Simulation summary

With r2SCAN, we obtain for Ga3Rh4Sn (I4/mmm) an absorption of a small sphere in water (400 to 700 nm) of 16 μm²/μm³ and an absorption of a small sphere in water (700 to 1350 nm) of 6.8 μm²/μm³.
With r2SCAN, we obtain for GaRh2Se4 (Fd-3m) an absorption of a small sphere in water (400 to 700 nm) of 12 μm²/μm³ and an absorption of a small sphere in water (700 to 1350 nm) of 4.8 μm²/μm³.
With r2SCAN, we obtain for Sc2IrAl (P4/mmm) an absorption of a small sphere in water (400 to 700 nm) of 14 μm²/μm³ and an absorption of a small sphere in water (700 to 1350 nm) of 5.4 μm²/μm³.
With r2SCAN, we obtain for GaNSiY4 (Cmcm) an absorption of a small sphere in water (400 to 700 nm) of 19 μm²/μm³ and an absorption of a small sphere in water (700 to 1350 nm) of 5.3 μm²/μm³.
With r2SCAN, we obtain for Ni2PtSc (P4/mmm) an absorption of a small sphere in water (400 to 700 nm) of 9.8 μm²/μm³ and an absorption of a small sphere in water (700 to 1350 nm) of 2.9 μm²/μm³.
Calculations on B10IrSr2 (Pbam) with r2SCAN yield an absorption of a small sphere in water (400 to 700 nm) of 13 μm²/μm³ and an absorption of a small sphere in water (700 to 1350 nm) of 9.4 μm²/μm³.
Calculations on SeSiTh (I4/mmm) with r2SCAN yield an absorption of a small sphere in water (400 to 700 nm) of 9.6 μm²/μm³ and an absorption of a small sphere in water (700 to 1350 nm) of 10 μm²/μm³.
With r2SCAN, we obtain for CuFe2Rh3 (P4/mmm) an absorption of a small sphere in water (400 to 700 nm) of 11 μm²/μm³ and an absorption of a small sphere in water (700 to 1350 nm) of 3.5 μm²/μm³.
With r2SCAN, we obtain for BNi3Zn (Pmma) an absorption of a small sphere in water (400 to 700 nm) of 17 μm²/μm³ and an absorption of a small sphere in water (700 to 1350 nm) of 5.0 μm²/μm³.
Calculations on In11Sr3 (Immm) with r2SCAN yield an absorption of a small sphere in water (400 to 700 nm) of 12 μm²/μm³ and an absorption of a small sphere in water (700 to 1350 nm) of 4.3 μm²/μm³.
With r2SCAN, we obtain for CInIrLa2 (P4/mmm) an absorption of a small sphere in water (400 to 700 nm) of 24 μm²/μm³ and an absorption of a small sphere in water (700 to 1350 nm) of 6.4 μm²/μm³.
With r2SCAN, we obtain for GeMgZn4 (F-43m) an absorption of a small sphere in water (400 to 700 nm) of 5.4 μm²/μm³ and an absorption of a small sphere in water (700 to 1350 nm) of 1.5 μm²/μm³.